Calculations on the (010) surface plane of AgInTeSe [Cc, monoclinic] (outermost layer Ag, subsurface InTeSe, from the bulk band edges) with r2SCAN+rVV10 yield an ionization potential of 5.36 eV.
Calculations on Pr on Ag's site in AgAuCl4 [C2/c] with r2SCAN+rVV10 with HSE06 band edges yield a number of unpaired non-4f electrons (q = +2) of 0.00, a number of unpaired non-4f electrons (q = +1) of 1 and a number of unpaired non-4f electrons (q = 0) of 2.
With r2SCAN with HSE06 band edges, we obtain for Mg on Cu's site in CuNb3O8 [P21/c] (remark: further charges may be stable) a photoluminescence linewidth at 300 K for recombination of a valence-band hole with the defect in charge state 0 of 0.39 eV.
Calculations on the (010) surface plane of Ba8NiPdAu2 [P2/m, monoclinic] (outermost layer Ba2Ni, subsurface Ba2Au and, on the other side, outermost layer Ba2Au, subsurface Ba2Pd) with r2SCAN yield a surface energy γ̄ (mean of top and bottom surfaces) of 0.48 J m⁻² and a tensile surface stress averaged over both faces and all in-plane directions of 0.2 N/m.
Calculations on Ca3Pt [Cmcm] with r2SCAN+rVV10 yield a volume per atom of 30.2 Å^3/atom.
With r2SCAN with HSE06 band edges, we obtain for F_{O} in Bi3Ga5O12 [Ia-3d, cubic] (in the growth regime where the defect forms most readily) (remark: further charges may be stable) a formation energy in the +1 charge state with the Fermi level at the valence band maximum of -1.35 eV and a formation energy in the -1 charge state with the Fermi level at the valence band maximum of 5.92 eV.
Calculations on the V_{Si}-V_{O} associate in hafnon (HfSiO4) with r2SCAN (remark: the host may rearrange around v_O–v_Si(-4); v_O–v_Si(-4) may not be converged; v_O–v_Si can rearrange into a lower defect; v_Si(-4) may not be converged; v_Si can rearrange into a lower defect) yield a pairing energy (energy released on pairing) for (V_{O}–V_{Si})′′′′ formed from V_{O}^{×} + V_{Si}′′′′ of -0.40 eV.
With r2SCAN, we obtain for the (100) surface of CaGa4O7 [C2/c] (ending in O over Ga, from the bulk band edges) an electron affinity χ of 3.94 eV.
With r2SCAN, we obtain for the (110) surface plane of SrAgZn [Imm2, orthorhombic] (outermost layer Ag, subsurface Zn) a workfunction of 3.35 eV.
With r2SCAN with HSE06 band edges, we obtain for Fe_{Zn} in 15R-ZnS (at (0, 0, 0.27), Wyckoff 3a) an emission FWHM at 300 K for electron capture in charge state +1 of 0.30 eV.
Calculations on H_{i} in H-type La2Si2O7 (in the growth regime where the defect forms most readily) with r2SCAN with HSE06 band edges yield a midgap formation energy of 0.93 eV.
With r2SCAN, we obtain for the (10-11) surface plane of RhSn4 [P3121, trigonal] (outermost layer 4 Sn, subsurface Sn) a workfunction of 4.29 eV.
With r2SCAN+rVV10 with HSE06 band edges, we obtain for V_{Ga} in Ga4Sb3As [I-42m, tetragonal] (in the growth regime where the defect forms most readily) (remark: further charges may be stable) a formation energy in the +1 charge state with the Fermi level at the valence band maximum of 2.24 eV, a formation energy in the -1 charge state with the Fermi level at the valence band maximum of 2.29 eV, a formation energy in the -2 charge state with the Fermi level at the valence band maximum of 2.68 eV and a formation energy in the -3 charge state with the Fermi level at the valence band maximum of 3.36 eV.
Calculations on Sr_{K} in trigonal K2GeF6 with r2SCAN with HSE06 band edges yield an unpaired-spin count for q = +1 of 0.00, an unpaired-spin count for q = 0 of 1 and an unpaired-spin count for q = -1 of 0.00.
With r2SCAN with HSE06 band edges, we obtain for W_{Ta} in Ta2Ni3S8 [Pbam, orthorhombic] (in the growth regime where the defect forms most readily) (remark: further charges may be stable) a formation energy in the +1 charge state with the Fermi level at the valence band maximum of -0.27 eV and a formation energy in the 0 charge state with the Fermi level at the valence band maximum of 0.71 eV.
With r2SCAN+rVV10, we obtain for the (001) surface plane of Ge8Se7S [P-1, triclinic] (outermost layer 4 Ge, subsurface Se3S, from the bulk band edges) an ionization potential of 4.88 eV.
With r2SCAN, we obtain for the (100) surface plane of Sr2SnO4 [P42/ncm, tetragonal] (outermost layer a half layer of O, subsurface O) an outward shift δz of outer O atoms with respect to mid-slab of -0.38 Å.
With r2SCAN, we obtain for the (001) surface of Lu5Ru2O12 [C2/m] (ending in half a plane of Ru over 2 O) a workfunction of 5.70 eV.
Calculations on the (01-12) surface plane of MnFe3Si4 [R3, rhombohedral] (outermost layer a half layer of Si, subsurface FeSi) with r2SCAN yield a workfunction of 4.62 eV.
With r2SCAN, we obtain for the (20-1) surface plane of Y2Si9B36C [Cm, monoclinic] (outermost layer a half layer of Y, subsurface Si3B3C) a workfunction of 4.05 eV.
With PBE0, we obtain for the Ta_{Hf}-Si_{Hf} associate in ferroelectric orthorhombic HfO2 a pairing energy (energy released on pairing) for (Si_{Hf}–Ta_{Hf})^{••} formed from Si_{Hf}^{•} + Ta_{Hf}^{•} of 0.20 eV, a pairing energy (energy released on pairing) for (Si_{Hf}–Ta_{Hf})^{•} formed from Si_{Hf}^{×} + Ta_{Hf}^{•} of 0.35 eV, a pairing energy (energy released on pairing) for (Si_{Hf}–Ta_{Hf})′ formed from Si_{Hf}′ + Ta_{Hf}^{×} of 0.32 eV and a pairing energy (energy released on pairing) for (Si_{Hf}–Ta_{Hf})′′ formed from Si_{Hf}′′ + Ta_{Hf}^{×} of 0.24 eV.
With r2SCAN+rVV10 with HSE06 band edges, we obtain for C_{As} in Ba3Al3As5 [R-3c, rhombohedral] (Wyck. 36f, x/a = 0.06, y/b = 0.2, z/c = 0.31) (remark: further charges may be stable) an unpaired-spin count for q = 0 of 1 and an unpaired-spin count for q = -1 of 0.00.
Calculations on the (021) surface plane of LaCoB3O7 [Cmme, orthorhombic] (outermost layer BO3, subsurface B, from the bulk band edges) with HSE06 yield an ionization potential of 6.57 eV.
Calculations on O_{i} in Ca2PtSnO6 [P21/c, monoclinic] (in the growth regime where the defect forms most readily) with r2SCAN with HSE06 band edges (remark: further charges may be stable) yield a midgap formation energy of 2.96 eV.
Calculations on the (001) surface plane of BaCr(PO4)2 [C2/m, monoclinic] (outermost layer a half layer of Ba, subsurface O, from the bulk band edges) with HSE06 yield an ionization potential of 5.03 eV.
Calculations on the N_{i}-S_{N} associate in AlN with HSE06 yield a pairing energy (energy released on pairing) for (S_{N}–N_{i})^{•} formed from S_{N}^{•} + N_{i}^{×} of -0.44 eV and a pairing energy (energy released on pairing) for (S_{N}–N_{i})^{×} formed from S_{N}^{•} + N_{i}′ of 0.84 eV.
With r2SCAN with HSE06 band edges, we obtain for F_{O} in hexagonal BaAl2O4 [P63, hexagonal] (Wyckoff 6c, x = -0.0, y = 0.82, z = 0.73, in the chemical potential limit that most favors the defect) a midgap formation energy of -0.42 eV.
With r2SCAN, we obtain for the Si_{Ga}-Si_{As} associate in GaAs an E(d = 4.7 Å) − E(nearest pair) for q = 0 (lowest found) of 0.35 eV.
Calculations on a self-trapped electron in HgCdO2 [C2/m] with r2SCAN (remark: The perfect crystal gains by a distortion that a defect or a carrier set off in another calculation, so it is probably unstable at 0 K, and these numbers are for the undistorted form; no self-trapped carrier was found) yield a self-trapping energy EST of 0.00 eV.
With HSE06, we obtain for the (010) surface plane of C2H4O6P2Sn2 [P21/c, monoclinic] (outermost layer O, subsurface O and Sn, from the bulk band edges) an ionization potential of 5.86 eV.
Calculations on the (100) surface of TaPtAl [F-43m] (ending in TaAl over Pt, from the bulk band edges) with HSE06 yield an ionization potential of 4.86 eV.
With HSE06, we obtain for the (11-20) surface plane of InGaAsP [R3m, rhombohedral] (outermost layer InGaAsP, subsurface InGaAsP, from the bulk band edges) an electron affinity χ of 4.32 eV.